DFT results

We ran DFT (r2SCAN) on Al at the grain boundary of a Σ3 (112)[11̄0] symmetric tilt bicrystal of fcc Ir (taking the place of iridium atoms, 1.38 solute atoms per square nanometre) and found that its shortest Al-Ir distance is 2.59 Å, its Bader charge of the Al solute is 2.30 e and its expansion normal to the boundary, relative to the clean one is -0.02 Å.